formula; symmetry; case; functional; average nearest-neighbor distance ⟨d_NN⟩ [Å]; mean bond length between the Cu site and its 12 nearest neighbours [Å]
Al5Cu; P2/m; at the lattice parameters of AgAl5; DFT (PBEsol); 2.765; 2.818